First-principles data

crystal; symmetry; method; remark; result
Na2ErYTe4; P2/m; r2SCAN+rVV10; -; "hole mass (along a) 0.38 m_e; hole mass (along b) 0.38 m_e; hole mass (normal to the ab plane) 2.4 m_e"
triclinic CaCm(PO4)2; P-1; r2SCAN; -; states at the Fermi level 0.41 per eV per atom
Cu2MoO4; Fd-3m; r2SCAN; elastically unstable; "elastic constant (C11) 105 GPa; elastic constant (C12) 135 GPa; elastic constant (C44) 26.4 GPa"
Hf2Pd2Cu2InAl; P-4m2; r2SCAN; -; "states at the Fermi level per eV per atom of its element (Hf 5d) 0.75; states at the Fermi level per eV per atom of its element (Pd 4d) 0.17; states at the Fermi level per eV per atom of its element (Cu 3d) 0.13; states at the Fermi level per eV per atom of its element (In 5s) 0.015; states at the Fermi level per eV per atom of its element (In 5p) 0.21; states at the Fermi level per eV per atom of its element (Al 3p) 0.29"
orthorhombic Mg3RhGa; Pmmn; r2SCAN; -; formation energy -0.35 eV per atom
tetragonal Y8InSe4; I4/m; r2SCAN+rVV10; -; "nearest neighbours (Y–Se) 2.80 Å; nearest neighbours (Y–In) 3.30 Å"
monoclinic ordered Mg0.5Hg0.5Se; P21/m; HSE06; -; "calculated least direct gap 1.36 eV; calculated band gap with spin-orbit coupling 1.33 eV; calculated least direct gap with spin-orbit coupling 1.33 eV"
Fr2LiAcBr6; Fm-3m; r2SCAN + SOC; -; "valence spin splitting 0.00 meV; valence spin splitting coefficient α 0.00 eV Å; conduction spin splitting 0.00 meV; conduction spin splitting coefficient α 0.00 eV Å"
Y2PtTe; R-3m; r2SCAN+rVV10; -; "field gradient Vzz (Y) -3.04 ×10²¹ V/m²; field gradient's asymmetry (Y) 0.00; field gradient Vzz (Te) 6.57 ×10²¹ V/m²; field gradient's asymmetry (Te) 0.00"
tetragonal ScRhPt2; P4/mmm; r2SCAN; metallic, and in good metals electrons carry most of the heat; "electronic thermal conductivity by Wiedemann Franz at 300 K 59 W/(m K); bulk over shear modulus 1.98; longitudinal sound speed 4.99 km/s; transverse sound speed 2.74 km/s; mean sound speed 3.05 km/s; Debye temperature 366 K; minimum lattice thermal conductivity 0.94 W/(m K)"
trigonal Pb2Bi2Se2S3; P-3m1; r2SCAN+rVV10 shifted to the HSE06 gap; -; "refractive index at 589 nm (across c) 4.83; refractive index at 589 nm (along c) 4.36"
triclinic Zn2Mn(PO4)2; P-1; r2SCAN+U; -; "elastic constant (C44) 47.3 GPa; elastic constant (C55) 36.5 GPa; elastic constant (C66) 61.8 GPa; elastic constant (C14) -12.8 GPa; elastic constant (C15) 29.2 GPa; elastic constant (C16) 5.3 GPa"
trigonal NaTlRuF6; P312; HSE06; -; calculated band gap 2.33 eV
monoclinic HfZrTiNi2Pd2As4; Pm; r2SCAN; -; resistivity times mean free path along worst axis 160 ×10⁻¹⁶ Ω m²
Cs4K2CuSi2O8; P42/mnm; r2SCAN shifted to the HSE06 gap; -; "refractive index at 589 nm (across c) 1.68; refractive index at 589 nm (along c) 1.66"
monoclinic Na3Li2IO6; C2/m; r2SCAN; -; "electron mass (at 18° from [101]) 0.50 m_e; electron mass (along b) 0.54 m_e; electron mass (at 14° from [10−1]) 0.67 m_e"
tetragonal YScAgAu; P4mm; r2SCAN; -; "colour CIELAB (L*) 71; colour CIELAB (a*) 6; colour CIELAB (b*) 17; colour CIELAB (C*) 18"
monoclinic Sc6AuGa3; P21/m; r2SCAN; -; formation energy -0.58 eV per atom
cubic MgRuRhSn; F-43m; r2SCAN; -; volume 15.4 Å³ per atom
monoclinic C6H6ClNO2S; Cc; r2SCAN+rVV10; -; "energy above hull 291 meV/atom; cohesive energy 4.69 eV/atom; density 1.70 g/cm³"
AgPdO(AsO4); C2/c; r2SCAN; -; "mean Bader basin volume (Ag) 16.8 Å³; mean Bader basin volume (Pd) 11.2 Å³; mean Bader basin volume (As) 8.0 Å³; mean Bader basin volume (O) 12.5 Å³"
monoclinic Ca2Os3B5; C2; r2SCAN; -; "interband ε2 (3 eV) 11; interband ε2 (5 eV) 9.6"
monoclinic CsCdRuBr6; C2; r2SCAN+rVV10; -; "electron mass (along c) 7.0 m_e; electron mass (normal to the bc plane) 44 m_e"
Li4Pd2TlGe; P-4m2; r2SCAN; -; "electrons per atom (filled shells, Pd 4d) 9.4; band centre from the Fermi level (filled shells, Pd 4d) -3.10 eV; electrons per atom (filled shells, Tl 6s) 1.5; band centre from the Fermi level (filled shells, Tl 6s) -7.07 eV; electrons per atom (filled shells, Tl 6p) 2.6; band centre from the Fermi level (filled shells, Tl 6p) -2.09 eV"
orthorhombic Ti4Rh3Cu4; Immm; r2SCAN; -; "states at the Fermi level per eV per atom of its element (Ti 3d) 0.92; states at the Fermi level per eV per atom of its element (Rh 4d) 0.42; states at the Fermi level per eV per atom of its element (Cu 3d) 0.068"
CsAcMo2O7; P4/mmm; HSE06; -; calculated least direct gap 1.98 eV
orthorhombic Ni5Ga3; Cmmm; r2SCAN; -; "mean Bader charge (Ni) -0.22 e; mean Bader charge (Ga) 0.37 e"
trigonal Pt2SbSe3; P-3m1; r2SCAN; -; "electrons per atom (filled shells, Pt 5d) 8.7; band centre from the Fermi level (filled shells, Pt 5d) -4.04 eV; electrons per atom (filled shells, Sb 5s) 1.8; band centre from the Fermi level (filled shells, Sb 5s) -9.17 eV; electrons per atom (filled shells, Sb 5p) 3.1; band centre from the Fermi level (filled shells, Sb 5p) -3.18 eV"
trigonal PbMgGeCl6; P-31c; r2SCAN+rVV10; -; "mean Bader charge (Pb) 1.38 e; mean Bader charge (Mg) 1.74 e; mean Bader charge (Ge) 1.20 e; mean Bader charge (Cl) -0.72 e"
monoclinic K2In3Br8; C2/m; r2SCAN+rVV10; -; "nearest neighbours (In–Br) 2.64 Å; nearest neighbours (K–Br) 3.17 Å"
tetragonal V2PtSi2; P4/mbm; r2SCAN; -; "electrons per atom (filled shells, V 3d) 4.0; band centre from the Fermi level (filled shells, V 3d) -1.83 eV; electrons per atom (filled shells, Pt 5d) 8.9; band centre from the Fermi level (filled shells, Pt 5d) -4.72 eV; electrons per atom (filled shells, Si 3p) 3.0; band centre from the Fermi level (filled shells, Si 3p) -4.53 eV"
rhombohedral Bi3SbTe6; R-3m; r2SCAN+rVV10; -; "electrons per atom (filled shells, Bi 6s) 2.0; band centre from the valence band top (filled shells, Bi 6s) -11.00 eV; electrons per atom (filled shells, Bi 6p) 2.6; electrons per atom (filled shells, Sb 5s) 1.9; band centre from the valence band top (filled shells, Sb 5s) -8.91 eV; electrons per atom (filled shells, Sb 5p) 2.7"